1. gas-phase SnCl2 + Al(C2H5)3 ligand-exchange product complex before dissociation into Sn(C2H5)Cl and Al(C2H5)2Cl, spin multiplicity 1: ωB97X-D3(BJ) d(Al–Cl) for the bond formed by the reaction 2.29 Å, MBO of the Al–Cl bond that forms in the reaction 0.64
2. amorphous In-Ga-Zn oxide (In:Ga:Zn = 2:1:3), In atom (bonded to 6 O; 3.74 Å from the defect) at interstitial H (charge -1; as a hydroxyl; nearest metals Ga at 2.3 Å, In at 2.7 Å, Zn at 2.7 Å, In at 2.9 Å and In at 3.0 Å): r2SCAN (remark: not checked against measurements; a learned potential made the glass; the structure isn't a minimum in HSE06; it may ionize in a larger cell; metals trap two of the electrons, and in HSE06 such forms are almost never as stable as charge +1; without the cell's charged background, about 0.2 eV higher per unit of positive charge; with the core hole its sign may differ) initial-state contribution to the In 1s binding energy shift from the average over In atoms in the defect-free film 0.25 eV, In 1s BE shift (initial state only, same atom, defective minus pristine) 0.05 eV